At the DFT-HSE06 level, the (100) surface plane of Cs2NiH4 in I4/mmm (15.2 Å thin film) shows a theoretical E_g (direct) of 2.686 eV.
At the DFT-r2SCAN level, K2Pb2Ge2O7 in P-3 shows a theoretical E_g (direct) of 3.735 eV.
At the DFT-HSE06 level, the (100) surface of Ba2MgAsSb in Cmc21 (4.7 Å film) shows a theoretical E_g (direct) of 1.469 eV.
At the WC level, the (100) surface of Y2Sc2AlN5 in C2/m (14.1 Å film) (remark: doubtful: the gap is so narrow that the bands may be crossed or inverted) shows a theoretical E_g (direct) of 0.098 eV.
According to DFT-HSE06, the (11-20) surface plane of YTlGeBr6 in P312 (14.4 Å thin film) has a theoretical E_g (direct) of 4.271 eV.
According to r2SCAN+D3(BJ), Ga2AlNP2 in I-4m2 has a theoretical E_g (direct) of 1.068 eV.
According to DFT-PBEsol, the (010) surface plane of Ag2CdSiSSe3 in Cm (4.1 Å thin film) has a theoretical E_g (direct) of 2.163 eV.
According to DFT-PBEsol, bismuth pyrotitanate in C2/m has a theoretical E_g (direct) of 2.694 eV. Experiment gives Bi2Ti2O7 (Fd-3m) a band gap of 3.0 eV.